Simulation summary

[r²SCAN] LiCaN (F-43m): density = 2.42 g/cm^3, energy relative to competing phases = 40 meV per atom, atomisation energy per atom = 3.55 eV per atom
[r²SCAN] YCoNi4 (P6/mmm): cell volume per atom = 13 Å³ per atom
[r²SCAN] NaVSe2 (R-3m): computed direct band gap = 0.46 eV
[r²SCAN+rVV10] Tl2Mn2CrS4 (Ibam): cell volume per atom = 23 Å³ per atom
[r²SCAN+rVV10] ordered K0.5Na0.5AsTeO6 (P312): formation energy per atom = -1.5 eV per atom
[r²SCAN+U] CuMg2NiO4 (P2/m): largest atomic magnetic moment = 1.69 Bohr magnetons, saturation magnetization = 0.00 T, energy change from FM to the most stable non-FM ordering = -3 meV per magnetic atom
[HSE06] FeScF6 (Fm-3m): cell volume per atom = 15 Å³ per atom
[HSE06] Ba2NiSi2 (Cmcm): computed direct band gap = 0.36 eV